LAK on r2SCAN geometries run on low-density a-InGaZnO4 (ρ = 5.24 g/cm³), In atom (neighbours O at 1.98, 2.05, 2.11 and 2.20 Å; nearest metal Zn at 3.26 Å; 2.74 Å from the defect) at interstitial H (charge 0; as H on metal; nearest metals Zn at 1.8 Å, In at 2.7 Å, In at 3.0 Å, Zn at 3.4 Å and Zn at 3.5 Å) (remark: a learned potential made the glass; this form is never the stable one in HSE06) finished: s-projected atomic spin population (PAW sphere) = -0.003 electrons, atomic p spin population (PAW sphere) = -0.004 electrons, d-orbital spin population in the atom's PAW sphere = 0.000 electrons
vdW-DF2 run on SiH2 adsorbed on the clean TiN(100) surface, coverage 0.86 per nm², intact (remark: the same calculation in r2SCAN+rVV10 missed its lab check) finished: adsorption energy, negative when adsorption is favourable = -2.21 eV
RPBE on r2SCAN geometries run on palladium vacancy in amorphous Pd78Cu6Si16, mean over sites (remark: not checked against measurements; a learned potential made the glass; sites were chosen for an easy hop of the host's atom) finished: migration barrier for a neighbouring Pd atom jumping into the vacancy = 0.28 eV
scalar-relativistic ωB97M-V run on isolated neutral Fe–Co diatomic system, lowest electronic state found, relative to the separate atoms (remark: not checked against measurements) finished: energy relative to the separated atoms at R = 0.6 Å = 576.0 eV, energy relative to the separated atoms at R = 0.7 Å = 314.3 eV, energy relative to the separated atoms at R = 0.8 Å = 180.5 eV, energy relative to the separated atoms at R = 0.9 Å = 104.9 eV, energy relative to the separated atoms at R = 1 Å = 60.63 eV, energy relative to the separated atoms at R = 1.1 Å = 35.26 eV
LAK on r2SCAN geometries run on amorphous InGaZnO_x (In/Ga/Zn molar ratio 2/1/3), Zn atom (bonded to 4 O at 1.88 to 2.17 Å), defect-free, quenched sample 2 (remark: such values missed their lab check; a learned potential made the glass) finished: ⁶⁷Zn C_Q = -32.3 MHz
r2SCAN run on oxygen vacancy with incorporated nitrogen near the interface between amorphous HfO2 and the amorphous InGaZn4O7 beneath it, 6.7 Å into the amorphous InGaZn4O7 from interface 1 (remark: one site in one model; a lower structure may be missing; includes a wider rearrangement of the stack; not checked against measurements) finished: reaction energy for defect passivation using N2 molecules as source or sink of atoms, Fermi level at the middle of the amorphous InGaZn4O7 band gap (exothermic negative) = 3.20 eV, reaction energy of passivation by NH3 with release of 3/2 H2, Fermi level at midgap of amorphous InGaZn4O7 (negative = exothermic) = 4.19 eV
transition-state theory on HSE06-D3(BJ)//r2SCAN+rVV10 run on a-SiO2 with an OH site density of 4.1 sites/nm², methoxo(methyl)bis(methylcyclopentadienyl)hafnium adsorbed on a full inhibitor layer of acetic acid (bound by AcOH + OH* → C2H3O2* + H2O; 3.4 per nm²), 1.45 nm² cell, gas at 10 Pa (remark: not checked against measurements; one patch of a glass that a learned potential made; the slab has a lower form; with estimated vibrations) finished: log10 of the equilibrium site occupancy (fraction of sites) by the intact molecule at 250 °C, neglecting reactions = -7.0
ωB97M-V//ωB97X-D3(BJ) run on gas-phase dissociation MgH(OEt) → MgH + OEt (remark: not checked against measurements; a structure keeps a stray imaginary mode) finished: bond cleavage energy at 0 K = 4.14 eV